Computed values

Q: What does r²SCAN give for AlLa₂Pt₄Si₃ (P4̄m2, no. 115)?
A: The formation energy is -1.20 eV/atom.

Q: What does r²SCAN give for Ge₂NY₄ (I4/mmm, no. 139)?
A: The formation energy is -1.15 eV/atom.

Q: What does PBEsol give for YPdGa (Pnma)?
A: The formation energy is -0.93 eV/atom.

Q: What does r²SCAN give for CoFeZr (Imma, no. 74)?
A: The formation energy is -0.21 eV/atom.

Task: estimate the r²SCAN result for CaIr₈La₃ (R3m, no. 160).
Answer: formation energy -0.72 eV/atom

Task: estimate the HSE06 result for huanzalaite (magnesium tungstate).
Answer: formation energy -2.45 eV/atom
Experiment gives it a formation enthalpy of -345.2 kcal/mol (298 K).

Task: estimate the r²SCAN result for CaAgF4 (I4/mcm).
Answer: formation energy -2.80 eV/atom

Q: What does r²SCAN give for Li2ZnNb4O12 (P1)?
A: The formation energy is -2.70 eV/atom.

Q: What does PBE0 give for B₂CaHfO₆ (R3̄, no. 148)?
A: The formation energy is -3.08 eV/atom.

Task: estimate the r²SCAN result for NScTi₂ (R3̄m, no. 166).
Answer: formation energy -0.95 eV/atom

Task: estimate the r²SCAN result for B₄MnMo₃ (Pm, no. 6).
Answer: formation energy -0.48 eV/atom

Task: estimate the r²SCAN result for rubidium lithium molybdate (Cc, no. 9).
Answer: formation energy -2.31 eV/atom

Task: estimate the r²SCAN result for Ba₂ClInO₃ (P4/nmm, no. 129).
Answer: formation energy -2.59 eV/atom

Q: What does r²SCAN give for Cu₃S₄Ti (P4̄3m, no. 215)?
A: The formation energy is -0.75 eV/atom.

Q: What does PBEsol give for ErHo₆S₈ (Fm3̄m, no. 225)?
A: The formation energy is -2.15 eV/atom.

Task: estimate the r²SCAN+rVV10 result for Au₃Ca₂Y (Cmcm, no. 63).
Answer: formation energy -0.85 eV/atom

Task: estimate the HSE06 result for CdGe₂P₄Zn (I4̄, no. 82).
Answer: formation energy -0.21 eV/atom

Q: What does r²SCAN give for PdSr (Pm3̄m, no. 221)?
A: The formation energy is -0.53 eV/atom.

Q: What does r²SCAN+rVV10 give for AsSbTe₃ (C2/m, no. 12)?
A: The formation energy is -0.05 eV/atom.

Q: What does r²SCAN+rVV10 give for In₅S₃Sb₃ (Pmm2, no. 25)?
A: The formation energy is -0.36 eV/atom.

Task: estimate the r²SCAN result for B₄VW₂ (Immm, no. 71).
Answer: formation energy -0.53 eV/atom

Q: What does r²SCANh give for lithium zinc germanate (Pmn2₁, no. 31)?
A: The formation energy is -2.06 eV/atom.

Q: What does HSE06+D3 give for Ge₃LiSbTe₅ (R3m, no. 160)?
A: The formation energy is -0.25 eV/atom.

Q: What does r²SCAN+rVV10 give for CaLa2In3 (P-3m1)?
A: The formation energy is -0.62 eV/atom.